DFT results

When YAu₂Ga₂ (space group P4/nmm, #129) is calculated with DFT-r2SCAN, the electronic density of states near the Fermi level (within about 0.2 eV) is 0.431 states/eV per atom.

When Pt₄AgPdPb₂ (space group I4/mmm, #139) is calculated with DFT-PBEsol, the electronic density of states near the Fermi level (within about 0.2 eV) is 0.478 states/eV per atom.

When HfPd₈ (space group I4/mmm, #139) (uniaxial strain ∥ [001]: +3%, transverse dimensions constant) is calculated with r²SCAN-L, the electronic density of states near the Fermi level (within about 0.2 eV) is 0.966 states/eV per atom.

We ran DFT-PBEsol on LiRu₃C (space group Pm-3m, #221) and found that its electronic density of states near the Fermi level (within about 0.2 eV) is 1.270 states/eV per atom, its Voigt–Reuss–Hill shear modulus is 107.8 GPa, its isotropic Young's modulus in the Voigt–Reuss–Hill (VRH) scheme is 280.3 GPa, its single-crystal elastic constant C11 is 493.0 GPa, its single-crystal elastic constant C12 is 103.7 GPa and its single-crystal elastic constant C44 is 70.97 GPa.

When Au₄Ga₃Sb₃ (space group P3m1, #156) is calculated with revTPSS, the electronic density of states near the Fermi level (within about 0.2 eV) is 0.381 states/eV per atom.

We ran rSCAN on PbHgSeTe (space group P4mm, #99) (constrained to the PbSnSeTe lattice) and found that its electronic density of states near the Fermi level (within about 0.2 eV) is 0.550 states/eV per atom.

When GeSe (space group P6₃/mmc, #194) (ε_biax = -2.4% in the (10-10) plane) is calculated with OFR2, the electronic density of states near the Fermi level (within about 0.2 eV) is 0.208 states/eV per atom, the mean carrier speed at the Fermi energy is 4.475 10⁵ m/s, the energy relative to the unstrained structure is 8.748 meV per atom and the half-trace of the in-plane stress tensor (compression negative) is -2.909 GPa.

When Ti₃Mo₂Al (space group P4/mmm, #123) (external pressure of 8 GPa) is calculated with optB88-vdW, the electronic density of states near the Fermi level (within about 0.2 eV) is 1.032 states/eV per atom.

When PtSi4 (space group Ccce) (at 5 GPa) is calculated with DFT-PBEsol, the electronic density of states near the Fermi level (within about 0.2 eV) is 0.110 states/eV per atom.

When Fe2CuAlC (space group P4/mmm) is calculated with DFT-HSE06, the electronic density of states near the Fermi level (within about 0.2 eV) is 0.302 states/eV per atom, the DOS spin polarization near EF is -40.03 % and the maximum local spin moment is 2.620 μ_B.

When CoTaMo4 (space group Cmmm) (on the lattice of TiTaMo4) is calculated with DFT-r2SCAN, the electronic density of states near the Fermi level (within about 0.2 eV) is 0.785 states/eV per atom, the DOS spin polarization near EF is 13.95 % and the maximum local spin moment is 1.989 μ_B.

We ran DFT-HSE06 on NbIrSi (space group P-62m) and found that its electronic density of states near the Fermi level (within about 0.2 eV) is 0.463 states/eV per atom.